First-principles data

reaction Al(iPr-amd)(C2H5)2* → Al(C2H5)2* + iPr-amd* on Al-terminated θ-CuAl2(001), iPr-amd: N,N'-diisopropylacetamidinate; harmonic transition-state theory on r2SCAN+rVV10//rev-vdW-DF2 (remark: the same calculation in rev-vdW-DF2 missed its lab check on barriers; the saddle has no imaginary mode on a rigid slab; DFT didn't follow the whole path); log10 k_f(200 °C) in s⁻¹: 3.5; log10 k_f(300 °C) in s⁻¹: 5.0; log10 k_f(400 °C) in s⁻¹: 6.1; lg(k_rev/s⁻¹) at 300 °C, site-normalised, unit coverages: 0.6; reactive sticking coefficient at 300 °C (log10): -7.5
bond-breaking step Al(N(CH3)2)F2_ads → Al(N(CH3)2)F_ads + F_ads on the Al/Co-terminated CoAl(110) slab; harmonic transition-state theory on RPBE//rev-vdW-DF2 (remark: no saddle was found on the path); log10 k_f(200 °C) in s⁻¹: 6.0; log10 k_f(300 °C) in s⁻¹: 7.4; log10 k_f(400 °C) in s⁻¹: 8.5; lg(k_rev/s⁻¹) at 300 °C, site-normalised, unit coverages: 11.8; reactive sticking coefficient at 300 °C (log10): -1.7
surface reaction CCHCHCHC(ads) + O(ads) → CCHCCHC(ads) + OH(ads) on Ni(111); harmonic transition-state theory on r2SCAN+rVV10//rev-vdW-DF2 (remark: the same calculation in rev-vdW-DF2 missed its lab check on barriers; a much lower path may exist); log10 of the forward reaction rate per site in s⁻¹ at unit coverages and 200 °C: -5.4; log10 of the forward reaction rate per site in s⁻¹ at unit coverages and 300 °C: -2.2; log10 of the forward reaction rate per site in s⁻¹ at unit coverages and 400 °C: 0.1; lg(k_rev/s⁻¹) at 300 °C, site-normalised, unit coverages: 2.7
the reaction SiClOC(CH3)(CHC(CH3)(O))* → acac* + SiCl* on Si-terminated IrSi(011) (axes b < a < c), acac: acetylacetonate; harmonic transition-state theory on RPBE//rev-vdW-DF2; log10 k_f(200 °C) in s⁻¹: 4.4; log10 k_f(300 °C) in s⁻¹: 6.1; log10 k_f(400 °C) in s⁻¹: 7.4; lg(k_rev/s⁻¹) at 300 °C, site-normalised, unit coverages: 12.7
the reaction Ru(PhEt)(chd)* + O* → Ru(cyclo[C(CH2CH2)CHCHCHCHCH])(chd)* + OH* on Ru(10-15), PhEt: ethylbenzene, chd: 1,3-cyclohexadiene; harmonic transition-state theory on r2SCAN+rVV10//rev-vdW-DF2 (remark: the same calculation in rev-vdW-DF2 missed its lab check on barriers; a bond is so stretched that an adsorbate may be little more than its pieces; the barrier may be far too high, as the path may not begin at the reactant's lowest pose); log10 of the forward reaction rate per site in s⁻¹ at unit coverages and 200 °C: -6.2; log10 of the forward reaction rate per site in s⁻¹ at unit coverages and 300 °C: -3.1; log10 of the forward reaction rate per site in s⁻¹ at unit coverages and 400 °C: -0.9; lg(k_rev/s⁻¹) at 300 °C, site-normalised, unit coverages: -0.1
H abstraction from AlH(N(CH3)3)* by the Ir(111) surface giving Al(N(CH3)3)* + H*; harmonic transition-state theory on r2SCAN+rVV10//rev-vdW-DF2 (remark: the same calculation in rev-vdW-DF2 missed its lab check on barriers; a bond is so stretched that an adsorbate may be little more than its pieces); log10 k_f(200 °C) in s⁻¹: 11.9; log10 k_f(300 °C) in s⁻¹: 12.1; log10 k_f(400 °C) in s⁻¹: 12.3
the reaction BHN(C(CH3)(NCH(CH3)2))(CH(CH3)2)* → iPr-amd* + BH* on Cu(111), iPr-amd: N,N'-diisopropylacetamidinate; harmonic transition-state theory on RPBE//rev-vdW-DF2; log10 k_f(200 °C) in s⁻¹: -3.7; log10 k_f(300 °C) in s⁻¹: -0.8; log10 k_f(400 °C) in s⁻¹: 1.2; lg(k_rev/s⁻¹) at 300 °C, site-normalised, unit coverages: 7.5
reaction Mo((CH3)3CN)2(N(CH3)2)2* + O* → Mo((CH3)3CN)2(CH3NCH2)(N(CH3)2)* + OH* on Mo(111); harmonic transition-state theory on RPBE//rev-vdW-DF2; log10 of the forward reaction rate per site in s⁻¹ at unit coverages and 200 °C: 8.4; log10 of the forward reaction rate per site in s⁻¹ at unit coverages and 300 °C: 9.1; log10 of the forward reaction rate per site in s⁻¹ at unit coverages and 400 °C: 9.6; lg(k_rev/s⁻¹) at 300 °C, site-normalised, unit coverages: 5.6